Simulation summary

Crystal; System; Functional; Remark; Result
amorphous gallium-zinc oxide (2:1 Ga:Zn); Ga atom (bonded to 4 O at 1.84 to 1.92 Å), undefected host, quenched structure no. 5; LAK on r2SCAN geometries; "such values missed their lab check; a learned potential made the glass"; quadrupole coupling C_Q of ⁷¹Ga -12.7 MHz
amorphous indium-gallium oxide (1:5 In:Ga); "Ga atom (neighbours O at 1.87, 1.91, 1.91 and 1.95 Å; H at 1.74 Å; nearest metal Ga at 2.76 Å; 1.74 Å from the defect) at an O vacancy with two H 4.2 and 7.2 Å away (charge +2; as one H on metal and a hydroxyl; the missing O was bonded to 3 Ga; the metals nearest to the vacant site are Ga at 1.9 Å, Ga at 2.2 Å, Ga at 2.3 Å, Ga at 3.0 Å and Ga at 3.0 Å)"; HSE06 on r2SCAN geometries; "such values missed their lab check; a learned potential made the glass"; "quadrupole coupling C_Q of ⁷¹Ga 19.1 MHz; field-gradient asymmetry η 0.35"
amorphous gallium-zinc oxide (5:1 Ga:Zn); Ga atom (bonded to 5 O at 1.87 to 2.01 Å), undefected host, quenched structure no. 6; LAK on r2SCAN geometries; "such values missed their lab check; a learned potential made the glass; the sign means little, as η is near 1"; quadrupole coupling C_Q of ⁷¹Ga -8.0 MHz